Calculated properties

| Compound | Symmetry | System | Functional | Remark | Result |
|---|---|---|---|---|---|
| Mo2STe3 | #156 | - | DFT (LDA) | - | calculated gap between filled and empty levels 0.076 eV |
| TaNbO5 | #26 | - | DFT-PBE | - | energy of formation -2.7 eV per atom |
| Hf3ZrS8 | #12 | - | PBE+D3(BJ) | - | volume 22 Å³ per atom |
| InY2AlN4(11-20) surface | #156 | t_film = 9.0 Å | DFT-PBEsol | - | ionization potential 3.8 eV |
| WMoC2(11-20) surface | #187 | t_film = 7.2 Å | PET-MAD-S 1.6 (machine-learned potential) | - | surface energy 3.7 J/m² |
| In2Al3P5 | #44 | - | PET-OMat-S (machine-learned potential) | - | shear modulus (Hill average) 40.02 GPa; Young's modulus (Hill average) 101.5 GPa |
| CoNiB2 | #38 | substitutional Au on the Co site, 16.7% Au-doped | DFT-PBEsol | - | lattice constant a 2.991 Å; lattice constant b 2.967 Å; lattice constant c 7.306 Å; mean distance from the doped site to its 7 nearest neighbours 2.300 Å; change in volume per atom 4.718 % |
| Sn2Sb2Se5 | #8 | - | HSEsol | - | calculated band gap 0.0 eV |
| TiVSi4 | #38 | - | AM05 | doubtful: it includes the strain energy of another functional's geometry | energy of formation -0.6 eV per atom |
| IrCoNiSi6 | I4mm | (100) surface, 7.7 Å film | DFT-PBE | - | work function 4.8 eV |
| tellurium | #221 | - | DFT (LDA) | - | density of states within about 0.2 eV of the Fermi level 0.527 states/eV per atom; mean Fermi velocity 16.50 10⁵ m/s |
| Ga2AlAs3(11-20) surface | #156 | t_film = 8.1 Å | DFT-PBE | - | ionization potential 5.1 eV |